Q: What does DFT (LDA) give for a (110)-oriented surface of Cd2OSe in No. 122 (3.9 Å film) (remark: doubtful: it includes the strain energy of another functional's geometry)?
A: The surface energy is 0.5 J/m2.

Task: estimate the DFT (LDA) result for a (010)-oriented surface of CdSnO3 in No. 11 (11.4 Å film) (remark: doubtful: it includes the strain energy of another functional's geometry).
Answer: surface energy 1.3 J/m2

Task: estimate the PET-OMAD-S (machine-learned potential) result for a (100)-oriented surface of Ti4NbGa3 in No. 139 (8.7 Å film).
Answer: surface energy 1.8 J/m2

Task: estimate the vdW-DF-C09 result for a (001)-oriented surface of Nb2B3 in No. 63 (4.7 Å film) (remark: doubtful: it includes the strain energy of another functional's geometry).
Answer: surface energy 3.8 J/m2

Q: What does DFT-PBEsol give for a (11-20)-oriented surface of AuAg3In in No. 160 (10.4 Å film)?
A: The surface energy is 0.9 J/m2.

Task: estimate the DFT-HSE06 result for a (100)-oriented surface of Nb5Pd2 in No. 139 (8.2 Å film) (remark: doubtful: it includes the strain energy of another functional's geometry).
Answer: surface energy 2.5 J/m2

Task: estimate the N12 result for a (110)-oriented surface of AgCu2Zn3 in No. 123 (6.0 Å film) (remark: doubtful: it includes the strain energy of another functional's geometry).
Answer: surface energy 1.2 J/m2

Task: estimate the HISS result for a (110)-oriented surface of MgFeRhPt in No. 216 (4.3 Å film) (remark: doubtful: it includes the strain energy of another functional's geometry).
Answer: surface energy 1.7 J/m2

Q: What does r2SCAN+D3(BJ)-ATM give for a (001)-oriented surface of LiBeN in No. 14 (4.7 Å film)?
A: The surface energy is 2.9 J/m2.

Q: What does HSE12 give for a (110)-oriented surface of Zr2Ru3PdSi3 in No. 38 (3.5 Å film) (remark: doubtful: it includes the strain energy of another functional's geometry)?
A: The surface energy is 2.4 J/m2.

Q: What does DFT-r2SCAN give for the (100) surface of CoCu4Al5 in C2/m (15.0 Å film)?
A: The surface energy is 1.8 J/m2.

Task: estimate the DFT-PBEsol result for a (100)-oriented surface of AgCuHgSiS4 in No. 82 (5.5 Å film).
Answer: surface energy 0.6 J/m2

Q: What does DFT-HSE06 give for a (010)-oriented surface of Y3Ag2Si4 in No. 12 (6.3 Å film) (remark: doubtful: it includes the strain energy of another functional's geometry)?
A: The surface energy is 1.3 J/m2.

Q: What does DFT-r2SCAN give for a (110)-oriented surface of K2NaIrH6 in No. 225 (8.5 Å film)?
A: The surface energy is 0.5 J/m2.

Q: What does PET-OMat-S (machine-learned potential) give for a (110)-oriented surface of Ni4CuAl3 in No. 123 (4.1 Å film)?
A: The surface energy is 1.6 J/m2.

Q: What does PET-OMat-S (machine-learned potential) give for a (10-10)-oriented surface of Ta5Mo in No. 164 (12.0 Å film)?
A: The surface energy is 2.7 J/m2.

Task: estimate the DFT-PBEsol result for the (001) surface of K2MoO2S2 in C2/c (4.1 Å film).
Answer: surface energy 0.1 J/m2

Task: estimate the DFT-HSE06 result for the (001) surface of TiCo in Cmcm (4.0 Å film) (remark: doubtful: it includes the strain energy of another functional's geometry).
Answer: surface energy 2.4 J/m2

Q: What does vdW-DF3-opt1 give for a (11-20)-oriented surface of CaScCu2Ge2 in No. 164 (8.4 Å film) (remark: doubtful: it includes the strain energy of another functional's geometry)?
A: The surface energy is 1.4 J/m2.

Task: estimate the DFT-r2SCAN result for a (010)-oriented surface of YSc2Hf3N6 in No. 12 (9.6 Å film).
Answer: surface energy 3.2 J/m2

Task: estimate the DFT-r2SCAN result for a (10-11)-oriented surface of Sn4SbP2 in No. 166 (10.5 Å film).
Answer: surface energy 0.4 J/m2

Task: estimate the DFT-HSE06 result for a (010)-oriented surface of MgCd2Hg2Te5 in No. 44 (9.2 Å film).
Answer: surface energy 0.2 J/m2

Q: What does DFT (LDA) give for a (010)-oriented surface of TaNiGe in No. 62 (7.5 Å film) (remark: doubtful: it includes the strain energy of another functional's geometry)?
A: The surface energy is 2.8 J/m2.

Q: What does DFT (LDA) give for a (101)-oriented surface of BeAg2I4 in No. 121 (16.7 Å film) (remark: doubtful: it includes the strain energy of another functional's geometry)?
A: The surface energy is 0.1 J/m2.

Q: What does DFT (LDA) give for a (110)-oriented surface of RbNa2Bi in No. 225 (14.1 Å film)?
A: The surface energy is 0.4 J/m2.

Task: estimate the r2SCAN+SOC result for a (110)-oriented surface of HfZrMoIr in No. 216 (6.9 Å film) (remark: doubtful: it includes the strain energy of another functional's geometry).
Answer: surface energy 2.5 J/m2

Task: estimate the CHGNet 0.3.0 (machine-learned potential) result for a (010)-oriented surface of GaAlN2 in No. 33 (6.3 Å film).
Answer: surface energy 1.4 J/m2

Q: What does rev-vdW-DF2 give for a (11-20)-oriented surface of LiBa2AgP2 in No. 187 (11.1 Å film) (remark: doubtful: it includes the strain energy of another functional's geometry)?
A: The surface energy is 0.9 J/m2.

Q: What does DFT-HSE06 give for a (11-20)-oriented surface of HfAgZn in No. 187 (4.5 Å film) (remark: doubtful: it includes the strain energy of another functional's geometry)?
A: The surface energy is 1.3 J/m2.

Task: estimate the r2SCAN+SOC result for a (11-20)-oriented surface of LaPdGaAl in No. 160 (6.4 Å film).
Answer: surface energy 1.3 J/m2

Task: estimate the DFT-PBEsol result for a (110)-oriented surface of AgCuAl3 in No. 107 (7.9 Å film).
Answer: surface energy 1.2 J/m2

Task: estimate the DFT-PBEsol result for a (11-20)-oriented surface of SnGe4S2Te3 in No. 160 (6.1 Å film).
Answer: surface energy 0.4 J/m2